Computed values

| Compound | Case | Theory | Remark | Result |
|---|---|---|---|---|
| [Bi(C6H5N3)(H2O)8]³⁺(aq) ⇌ [Bi(C6H5N3)(OH)(H2O)6]²⁺(aq) + H2O(aq) + H⁺(aq) | ligand, in any protonation state: benzotriazole | PBE0-D3(BJ)/SMD//B3LYP-D4 with no outer waters and a literature proton hydration energy | the same calculation in ωB97M-V/SMD missed its lab check; the method's mean absolute error on like measurements is 4.1 log units | pKa at 25 °C 1.3 |
| addition of H2O to [Ta(C4H3O6)(OH)3]⁻ with loss of H⁺ to form [Ta(C4H3O6)(OH)4]²⁻ in aqueous media | ligand, in any protonation state: L-tartrate | DLPNO-CCSD(T)/CBS//B3LYP-D4 plus ωB97M-V/SMD solvation with no outer waters and a literature proton hydration energy | the same calculation in ωB97M-V/SMD missed its lab check; the method's mean absolute error on like measurements is 4.4 log units | pKa at 25 °C 11.0 |
| the aqueous equilibrium [Mg(C2H7O7P2)(H2O)4]⁺ ⇌ [Mg(C2H6O7P2)(H2O)4] + H⁺ | ligand, in any protonation state: 1-hydroxyethane-1,1-diphosphonate | ωB97M-V/SMD//B3LYP-D4 with no outer waters and a literature proton hydration energy | this method missed its lab check; the method's mean absolute error on like measurements is 4.1 log units | pKa at 25 °C -1.9; standard Gibbs energy of reaction at 25 °C -10.7 kJ/mol |
| solution-phase equilibrium [Pd(C5H7O2)(H2O)2]⁺ ⇄ [Pd(C5H7O2)(OH)(H2O)] + H⁺ (solvent: water) | ligand, in any protonation state: acetylacetonate | PBE0-D3(BJ)/SMD//B3LYP-D4 with 12 explicit outer waters | the same calculation in ωB97M-V/SMD missed its lab check; the method's mean absolute error on like measurements is 2.2 log units | pKa at 25 °C 7.0 |
| dissociation of [Au(C3H4N2)(H2O)3]³⁺ into [Au(C3H4N2)(OH)(H2O)2]²⁺ and H⁺ in water | ligand, in any protonation state: pyrazole | r²SCAN-D4/SMD//B3LYP-D4 with no outer waters and a literature proton hydration energy | the same calculation in ωB97M-V/SMD missed its lab check; the method's mean absolute error on like measurements is 4.0 log units | pKa at 25 °C -17.2 |
| dissociation of [Ru(C3H4N2)2(H2O)4]³⁺ into [Ru(C3H4N2)2(OH)(H2O)3]²⁺ and H⁺ in water | ligand, in any protonation state: imidazole | ωB97M-V/SMD//B3LYP-D4 with 12 explicit outer waters | this method missed its lab check; the method's mean absolute error on like measurements is 1.6 log units | pKa at 25 °C 0.9; standard Gibbs energy of reaction at 25 °C 5.1 kJ/mol |
| [MoO2(C6H5O2)2](aq) + H2O ⇌ [MoO2(C6H4O2)(C6H5O2)(H2O)]⁻(aq) + H⁺(aq) | ligand, in any protonation state: catecholate | PBE0-D3(BJ)/SMD//B3LYP-D4 with 12 explicit outer waters | the same calculation in ωB97M-V/SMD missed its lab check; the method's mean absolute error on like measurements is 2.2 log units | pKa at 25 °C 2.7 |